Simulation summary

Formula  Symmetry  Functional  Remark  Result
MgBiIO6  P312  r2SCAN shifted to the HSE06 gap+SOC  -  RI (long-wavelength limit) 2.14; high-frequency dielectric constant 4.60; n(589 nm) 2.26; Δn (long-wavelength limit) 0.027; birefringence Δn at 589 nm 0.032; direct optical absorption onset E_onset at 1 μm⁻¹ 2.66 eV
In3Bi2O8  C2/m  r2SCAN  -  DOS at E_F with SOC 0.32 per eV per atom
CsClF2  Pnnm  r2SCAN  -  avg. Bader vol. (Cs) 36.7 Å³; avg. Bader vol. (Cl) 28.4 Å³; avg. Bader vol. (F) 16.8 Å³
LiAg2BF6  P1  r2SCAN  -  energy above hull (E_hull) 55 meV atom⁻¹; atomization energy per atom 4.20 eV atom⁻¹; density ρ 4.55 g/cc
Li3DyEr2S6  C2/m  r2SCAN  -  energy offset between the first and second valence bands 0.05 eV
Sm2OS2  P2_1/c  r2SCAN  -  DOS effective mass m_d* of the conduction band 4.0 m0; conduction-band effective DOS at 300 K 2e+20 per cm³; energy of the next conduction band above the lowest one 0.00 eV; hole mass 1.1 m0; hole DOS mass m_dh 1.4 m0; valence band effective density of states N_v at 300 K 4.3e+19 per cm³
Cu9SbAs2S12  I-42m  r2SCAN  -  shear modulus μ 33.6 GPa; Young's modulus E 88.5 GPa; Poisson's ratio σ 0.32; density ρ 4.59 g/cc; incompressibility K 80.1 GPa; universal elastic anisotropy (A_U) 0.83
Ga2ZnCa4  R-3m  r2SCAN  -  density of electronic states at ε_F 0.75 per eV per atom
MgSrBa14  Amm2  r2SCAN  -  net spin moment 0.0 Bohr magnetons per atom
SnCoSc  P4/nmm  r2SCAN  -  calculated fundamental gap including spin–orbit effects 0.00 eV
RbDyC2O6  C2/c  r2SCAN  4f levels left out  calculated E_g 5.0 eV
Pd2Mo  Immm  r2SCAN  -  shear modulus μ 105 GPa; Young's modulus E 275 GPa; Poisson's ratio σ 0.31; density ρ 11.5 g/cc; incompressibility K 241 GPa; universal elastic anisotropy (A_U) 0.78